DFT results

When MnFe₂CoNi₈ (space group Pmm2, no. 25) (uniaxial strain ε = +2.4% along [010]) is calculated with RPBE, the net magnetization is 1.32 Bohr magnetons per atom. When wüstite (iron monoxide) (uniaxial strain ε = +1.5% along [111]) is calculated with DFT (LDA), the net magnetization is 1.96 Bohr magnetons per atom. We ran DFT (r2SCAN) on Y₂VN₂O₂ (space group P6̄m2, no. 187) (pressurized to 2.5 GPa) and found that its net magnetization is 0.14 Bohr magnetons per atom. When Mn₆IrFeN₂ (space group Fm3̄m, no. 225) ((001) in-plane biaxial strain of +2.4%, no out-of-plane cell relaxation) is calculated with DFT-PBE (remark: doubtful), the net magnetization is 0.58 Bohr magnetons per atom. We ran LAK on FeMn3Zn4 (space group P4/mmm) and found that its net magnetization is 1.58 Bohr magnetons per atom. When AgCrSeTe (space group R3m, no. 160) (pressurized to 2 GPa) is calculated with DFT-PBEsol, the net magnetization is 0.75 Bohr magnetons per atom. When Fe₇Co (space group Im3̄m, no. 229) is calculated with DFT (LDA), the net magnetization is 2.03 Bohr magnetons per atom. In the lab, unstrained Ni (Fm-3m) shows a saturation moment per atom of 0.604 μB (extrapolated to 0 K). When Ni (space group Fm-3m) (-1.5% uniaxial strain along [110]) is calculated with DFT (r2SCAN), the net magnetization is 0.70 Bohr magnetons per atom. When SrMnSbF (space group P4/nmm, no. 129) ((001) in-plane biaxial strain of +1.5%, no out-of-plane cell relaxation) is calculated with DFT-PBEsol, the net magnetization is 0.00 Bohr magnetons per atom. When Sr₃Ru₂NiO₉ (space group Cmcm, no. 63) is calculated with PBE+U, the net magnetization is 0.40 Bohr magnetons per atom. When MnFe2Ni3 (space group C2/m) (-1.5% biaxial strain in the (100) plane) is calculated with BLYP, the net magnetization is 1.52 Bohr magnetons per atom. We ran PBE+U on Sr₂Co₂O₅ (space group Cc, no. 9) and found that its net magnetization is 0.00 Bohr magnetons per atom.